{"compound": "La5CTe4", "space_group": "I4", "method": "r2SCAN+rVV10", "unscreened Drude plasma frequency ħω_p [eV]": 3.17, "minimum Drude plasma frequency over polarization directions [eV]": 2.96, "lowest bulk plasmon energy [eV]": 10.80, "percentage of solar radiation absorbed by an opaque slab [%]": 66, "daylight transmission at 10 nm thickness [%]": 62, "hyperbolic spectral bandwidth Δ(ħω) [eV]": 0.00}
{"compound": "BaCaPtSi3", "space_group": "Fmmm", "method": "DFT (r2SCAN)", "volume-normalized absorption cross section of a small nanosphere in water (400–700 nm) [μm²/μm³]": 13, "volume-normalized absorption cross section of a small nanosphere in water (700–1350 nm) [μm²/μm³]": 8.0}
{"compound": "cubic PbZrO3", "space_group": "Pm-3m", "method": "r2SCAN + spin-orbit coupling", "valence-band spin-splitting energy [meV]": 0.00, "linear-in-k valence-band spin-splitting parameter [eV Å]": 0.00, "spin splitting ΔCB [meV]": 0.00, "SOC-induced spin-splitting parameter α (conduction band) [eV Å]": 0.00}
{"compound": "Ba(BF4)F", "space_group": "Pmn21", "method": "DFT (r2SCAN)", "energy separation ΔE to the next valence band [eV]": 0.00}